Calculated properties

a 2-atom Re cluster on hydroxylated monoclinic HfO2(-111), with 2.3 terminal OH and 2.3 bridging OH per nm², lowest form found, including any reaction with the surface / rev-vdW-DF2 (remark: the same calculation in r2SCAN+rVV10 missed its lab check; may include a change of the surface itself; it reacts with the surface, and a lower structure may well be missing) / Eb/n relative to isolated adatoms (positive = attractive) 1.72 eV
amorphous oxide of In and Ga in the atomic ratio 2:1, O atom (bonded to 3 In and 1 Ga; 2.78 Å from the defect) at an O vacancy with one H 4.4 Å away (charge +1; as H on metal; the missing O was bonded to 1 In and 2 Ga; the metals nearest to the vacant site are Ga at 2.1 Å, Ga at 2.5 Å, In at 2.7 Å, In at 3.1 Å and Ga at 3.2 Å) / DFT-r2SCAN (remark: such values missed their lab check; a learned potential made the glass) / ¹⁷O quadrupole coupling constant (C_Q) 2.62 MHz / EFG tensor asymmetry 0.59
F⁻-induced Si–Si bond scission in the silicon model cluster Si(SiH3)F2–SiH3 in water, no extra explicit H2O, [etchant] = 1 M, associative mechanism / DLPNO-CCSD(T)/CBS//B3LYP-D4 plus ωB97M-V/SMD solvation (remark: this method missed its lab check; the change with temperature is unreliable; rough, as its top isn't a saddle; with so few waters the barrier may be far off) / base-10 logarithm of the per-bond Eyring rate in s⁻¹ at 80 °C and an etchant concentration of 1 mol L⁻¹ 3.8
amorphous-phase Ga2O3, O atom (bonded to 4 Ga; 3.60 Å from the defect) at interstitial H (charge -1; as a hydroxyl; nearest metals Ga at 2.4 Å, Ga at 2.5 Å, Ga at 2.7 Å, Ga at 3.3 Å and Ga at 3.3 Å) / DFT-r2SCAN (remark: such values missed their lab check; a learned potential made the glass; metals trap two of the electrons; includes a lasting rearrangement of the glass) / ¹⁷O quadrupole coupling constant (C_Q) 3.31 MHz / EFG tensor asymmetry 0.47